DFT results

Crystal & System & Method & Remark & Result \\
\hline
non-crystalline Si3N4 with 4.3 surface NH2 and 4.3 surface NH per square nanometer & reaction N-H* + Mo(MeCp)(CO)2(NO) → N-Mo(CO)2(NO)* + MeCpH (Mo(MeCp)(CO)2(NO) = dicarbonyl(methylcyclopentadienyl)(nitrosyl)molybdenum) at a full inhibitor layer of acetylacetone (enol) (bound by Hacac + NH2* → C5H7O2* + NH3; 3.4 per nm²), 1.16 nm² supercell, gas pressure 10 Pa & transition-state theory on optB88-vdW//r2SCAN+rVV10 & not checked against measurements; from a constrained structure, not a true saddle; its edge-sharing tetrahedra may be unusually reactive; one patch of a glass that a learned potential made; the final products' energy is unknown; the slab has a lower form; with estimated vibrations & log10(r_net / s⁻¹) per site at 150 °C, competing reactions neglected -61.4; log10(r_net / s⁻¹) per site at 250 °C, competing reactions neglected -50.1; log10(r_net / s⁻¹) per site at 350 °C, competing reactions neglected -42.4 \\
methylated a-SiO2 (SiOCH model) with 2.8 Si-CH3 and 1.4 OH per nm² & reaction O-H* + SiH2(NEt2)2 → O-SiH2(NEt2)* + HNEt2 (SiH2(NEt2)2 = bis(diethylamino)silane), 1.45 nm² supercell, gas pressure 10 Pa & transition-state theory on optB88-vdW//r2SCAN+rVV10 & r2SCAN+rVV10 missed its lab check on sticking probabilities; a higher saddle may lie on the way; one patch of a glass that a learned potential made; the slab may have a lower form & log10(r_net / s⁻¹) per site at 150 °C, competing reactions neglected 4.3; log10(r_net / s⁻¹) per site at 250 °C, competing reactions neglected 3.7; log10(r_net / s⁻¹) per site at 350 °C, competing reactions neglected 2.7; log10(r_net / s⁻¹) per site at 450 °C, competing reactions neglected 1.9 \\
a-HfO2 (6.7 OH/nm²) & reaction C6H11* + H2 → C6H12 + H* at a full inhibitor layer of 3-hexyne (bound by hexyne + H* → C6H11*; 2.5 per nm²), 1.19 nm² supercell, gas pressure 10 Pa & transition-state theory on r2SCAN+rVV10 & this method missed its lab check on layers' densities and losses; a higher saddle may lie on the way; one patch of a glass that a learned potential made; with estimated vibrations & log10(r_net / s⁻¹) per site at 150 °C, competing reactions neglected -30.9; log10(r_net / s⁻¹) per site at 250 °C, competing reactions neglected -24.4; log10(r_net / s⁻¹) per site at 350 °C, competing reactions neglected -20.0; log10(r_net / s⁻¹) per site at 450 °C, competing reactions neglected -16.8 \\
bare ruthenium(0001) & reaction Ru(dmbd)(CO)3 → Ru(dmbd)(CO)2* + CO* (Ru(dmbd)(CO)3 = tricarbonyl(2,3-dimethylbutadiene)ruthenium) at a full inhibitor layer of acetylacetone (enol) (bound by Hacac → C5H7O2* + ½ H2; 2.5 per nm²), less one molecule per cell,, 1.57 nm² supercell, gas pressure 10 Pa & transition-state theory on rev-vdW-DF2//r2SCAN+rVV10 & not checked against measurements; a higher saddle may lie on the way; an upper limit; the rate leaves out the wait in a deeper state, so may be far too fast; with estimated vibrations & log10(r_net / s⁻¹) per site at 150 °C, competing reactions neglected 4.2; log10(r_net / s⁻¹) per site at 250 °C, competing reactions neglected 4.1; log10(r_net / s⁻¹) per site at 350 °C, competing reactions neglected 4.1 \\